Computed values

With PBEsol, we obtain for Zr4PdHg (P4/mmm) a V/N of 20.6 A^3/atom. With r2SCAN+SOC, we obtain for Zr5Zn (P-62m) a ΔE_f of -0.02 eV/atom. With LDA, we obtain for α-cristobalite SiO2 (P41212) ((001)-plane biaxial strain: +1%) a computed band gap of 5.39 eV. As measured, unstrained SiO2 (phase not stated) has a band gap of 9.0 eV (indirect). Calculations on PbMgSSe (P-4m2) (constrained to the CdMgSSe lattice) with PET-OMAD-S (machine-learned potential) yield a lowest zone-center optical phonon frequency (negative if imaginary) of -76.95 cm-1. With LDA, we obtain for ZnCuAg4 (C2/m) a N(E) within ~0.2 eV of E_F of 0.274 states/eV per atom. Calculations on MgCd2HgSe4 (I-42m) with PBEsol yield a reciprocal of the direction-averaged inverse hole effective mass of 0.181 mₑ, an isotropic shear modulus μ (Hill approximation) of 14.90 GPa, a modulus of elasticity (Hill average) of 40.70 GPa, an elastic tensor component C11 of 61.21 GPa and an elastic tensor component C12 of 44.52 GPa. Calculations on Ta2W2Se6TeS (Cm) with rVV10 yield a N(E) within ~0.4 eV of E_F of 0.504 states/eV per atom and a frequency of the highest optical mode at Γ in the computed cell of 337.7 cm-1. Calculations on 1T-PdSe2 (P-3m1) (external pressure of 10 GPa) with PBEsol yield a lowest zone-center optical phonon frequency (negative if imaginary) of 116.0 cm-1. With rVV10, we obtain for SnTiSe2Te2 (P3m1) a N(E) within ~0.2 eV of E_F of 0.453 states/eV per atom, an isotropic shear modulus μ (Hill approximation) of 10.45 GPa, a modulus of elasticity (Hill average) of 28.23 GPa, an elastic tensor component C11 of 70.05 GPa, an elastic tensor component C12 of 29.19 GPa and an elastic tensor component C13 of 18.33 GPa. With r2SCAN, we obtain for stannite-type Cu2MnSnS4 ((110)-plane biaxial strain: +1%) a computed band gap of 0.18 eV. As measured, unstrained Cu2MnSnS4 (stannite, I-42m) has a band gap of 1.59 eV (direct). Calculations on CoCuAl (I4mm) with PET-OMat-S (machine-learned potential) yield an isotropic shear modulus μ (Hill approximation) of 67.74 GPa, a modulus of elasticity (Hill average) of 177.0 GPa, an elastic tensor component C11 of 201.7 GPa, an elastic tensor component C12 of 128.4 GPa, an elastic tensor component C13 of 133.1 GPa and an elastic tensor component C33 of 179.6 GPa. Calculations on Sc2HfN (Immm) ((001)-plane biaxial strain: +1.2%) with r2SCAN (remark: without LO-TO splitting) yield a highest optical phonon frequency at Γ of 496 cm-1. Calculations on CuGa3As2Se2 (P-4m2) with MS2 (remark: doubtful: it includes the strain energy of another functional's geometry) yield a ΔE_f of -0.38 eV/atom. Calculations on CsNaZnS2 (I-4m2) with PBEsol yield a reciprocal of the direction-averaged inverse hole effective mass of 0.824 mₑ, an isotropic shear modulus μ (Hill approximation) of 15.32 GPa, a modulus of elasticity (Hill average) of 38.85 GPa, an elastic tensor component C11 of 56.26 GPa and an elastic tensor component C12 of 22.28 GPa. With r2SCAN, we obtain for GaAl3P2Bi2 (R3m) (+0.75% biaxial strain in the (0001) plane) a strain component in the direction normal to (0001) of -0.359 %. Calculations on beta-Y2NCl3 (C2/m) with r2SCAN yield an average distance from Cl to its 3 nearest neighbors of 2.793 Å.